{"formula": "Si2GeSn", "sg": "Pmm2", "case": "+1% biaxial strain in the (001) plane", "xc": "PET-MAD-S 1.6 (machine-learned potential)", "remark": "without LO-TO splitting", "highest zone-center phonon frequency [cm-1]": 445}
{"formula": "trigonal Sc2Ge2S5", "sg": "No. 164", "xc": "r2SCAN", "calculated band gap [eV]": 1.11}
{"formula": "tetragonal ZrAl2BaO6", "sg": "No. 123", "case": "at 2.5 GPa", "xc": "HSE06@PBE", "calculated band gap [eV]": 3.61}
{"formula": "rhombohedral AuK5CSe", "sg": "No. 160", "xc": "PBE+D3(BJ)", "density of states within about 0.2 eV of the Fermi level [states/eV per atom]": 0.848}
{"formula": "orthorhombic CuNiCo2", "sg": "No. 44", "case": "+2.4% shear strain between [100] and [010]", "xc": "MACE-MPA-0 (machine-learned potential)", "energy relative to the unstrained cell [meV/atom]": 1.281, "shear stress [GPa]": 1.528}
{"formula": "hexagonal BaLiP", "sg": "No. 189", "case": "+2.4% biaxial strain in the (0001) plane, other dimensions held", "xc": "PBEsol", "mean distance to the nearest neighbour [Å]": 3.036, "shortest distance from Li to its first shell of neighbours [Å]": 2.886, "longest distance from Li to its first shell of neighbours [Å]": 3.601}
{"formula": "orthorhombic WHfSi", "sg": "No. 46", "xc": "PET-OMAD-S (machine-learned potential)", "remark": "without LO-TO splitting", "highest zone-center phonon frequency [cm-1]": 402}
{"formula": "cubic NiCoRuCu", "sg": "No. 216", "xc": "r2SCAN", "density of states within about 0.2 eV of the Fermi level [states/eV per atom]": 0.512, "mean Fermi velocity [10⁵ m/s]": 3.347, "spin polarisation near the Fermi level [%]": -38.11, "largest spin moment on one atom [μB]": 2.160}
{"formula": "tetragonal VTaSe5", "sg": "No. 107", "xc": "PBE", "density of states within about 0.2 eV of the Fermi level [states/eV per atom]": 0.565, "spin polarisation near the Fermi level [%]": 26.20, "largest spin moment on one atom [μB]": 0.789}
{"formula": "tetragonal AgCo2", "sg": "No. 123", "xc": "PBEsol", "density of states within about 0.2 eV of the Fermi level [states/eV per atom]": 1.759, "mean Fermi velocity [10⁵ m/s]": 2.290, "spin polarisation near the Fermi level [%]": -81.36, "largest spin moment on one atom [μB]": 1.844}
{"formula": "cubic MnNa6Cl8", "sg": "No. 225", "xc": "LDA", "remark": "doubtful", "hole mass (harmonic mean over directions) [m_e]": 3.889}
{"formula": "rhombohedral HgCdSe2", "sg": "No. 160", "xc": "LAK", "remark": "doubtful: it includes the strain energy of another functional's geometry", "energy relative to the P4/mmm structure [meV/atom]": -201.9}
{"formula": "tetragonal barium triselenide", "sg": "No. 113", "xc": "WC", "lowest optical phonon at the zone centre (negative if imaginary) [cm⁻¹]": 58.21}
{"formula": "monoclinic AlGa2In3P6", "sg": "No. 8", "xc": "PET-OMAD-S (machine-learned potential)", "volume [Å³/atom]": 22.7}
{"formula": "cubic Be4Se3S", "sg": "No. 215", "xc": "GFN1-xTB (tight binding)", "lowest optical phonon at the zone centre (negative if imaginary) [cm⁻¹]": 166.7}
{"formula": "Cu2GaAlO4", "sg": "P-3m1", "xc": "GW (G₀W₀@PBE)", "calculated smallest direct gap [eV]": 3.474}
{"formula": "trigonal SrGeMoO6", "sg": "No. 149", "case": "-2.25% biaxial strain in the (11-20) plane", "xc": "PBE", "mean electron effective mass [m_e]": 0.81}
{"formula": "rhombohedral Pb2STe", "sg": "No. 166", "case": "+0.5% biaxial strain in the (11-20) plane", "xc": "optB88-vdW", "energy relative to the unstrained cell [meV/atom]": 0.405, "mean in-plane stress, positive in tension [GPa]": 0.397}
{"formula": "monoclinic diniobium pentoxide", "sg": "No. 11", "case": "+2.4% uniaxial strain along [100]", "xc": "optB88-vdW", "calculated smallest direct gap [eV]": 2.818, "expt.": "unstrained Nb2O5 (orthorhombic, Pbam): band gap = 3.5 eV"}
{"formula": "orthorhombic AlInSc6N8", "sg": "No. 47", "case": "-0.75% uniaxial strain along [100]", "xc": "PBE", "mean electron effective mass [m_e]": 0.26}
{"formula": "indium sesquitelluride", "case": "ultrathin sheet, +1.5% biaxial strain in its plane", "xc": "SevenNet-0 (machine-learned potential)", "energy relative to the unstrained cell [meV/atom]": 2.477, "mean in-plane stress, positive in tension [N/m]": 0.798}
{"formula": "hexagonal InCd2AlO5", "sg": "No. 194", "xc": "PBE0", "calculated smallest direct gap [eV]": 2.394}
{"formula": "tetragonal perovskite rubidium tantalate", "sg": "No. 99", "xc": "HSE06", "calculated band gap [eV]": 3.43}
{"formula": "rhombohedral Ge5SiN8", "sg": "No. 166", "case": "-3% biaxial strain in the (0001) plane", "xc": "PBE", "remark": "doubtful", "hole mass (harmonic mean over directions) [m_e]": 0.787, "energy relative to the unstrained cell [meV/atom]": 36.77}
{"formula": "orthorhombic NiCo2FeB2", "sg": "No. 42", "xc": "PBE", "net magnetic moment [μB/atom]": 0.68}
{"formula": "rhombohedral sodium metatantalate", "sg": "No. 148", "xc": "PBEsol", "remark": "without LO-TO splitting", "highest zone-center phonon frequency [cm-1]": 780}
{"formula": "orthorhombic divanadium hydride", "sg": "No. 21", "case": "-2.4% biaxial strain in the (100) plane", "xc": "PBE", "volume [Å³/atom]": 9.6}
{"formula": "tetragonal TiPtRu3Si5", "sg": "No. 99", "case": "on the lattice of Ru3PtNiSi5", "xc": "PBE", "mean distance to the nearest neighbour [Å]": 2.525, "mean distance from the Ti site to its 14 nearest neighbours [Å]": 2.798}
{"formula": "tetragonal MoWO6", "sg": "No. 99", "case": "+1.5% biaxial strain in the (001) plane", "xc": "PBE", "remark": "doubtful", "lowest optical phonon at the zone centre (negative if imaginary) [cm⁻¹]": -427.7}
{"formula": "tetragonal WSeO6", "sg": "No. 123", "xc": "PET-OMAD-S (machine-learned potential)", "shear modulus (Hill average) [GPa]": 119.9, "Young's modulus (Hill average) [GPa]": 287.9, "elastic constant C11 [GPa]": 502.4, "elastic constant C12 [GPa]": 12.53, "elastic constant C13 [GPa]": -10.79, "elastic constant C33 [GPa]": 457.3}
{"formula": "titanium(IV) oxide(B)", "case": "+1.5% uniaxial strain along [010], other dimensions held", "xc": "PBEsol", "energy relative to the unstrained cell [meV/atom]": 2.422, "uniaxial stress, positive in tension [GPa]": 4.768}
{"formula": "tetragonal Ni3Ru3Sc2C2", "sg": "No. 115", "case": "+2% biaxial strain in the (001) plane", "xc": "PBE", "volume [Å³/atom]": 12.9}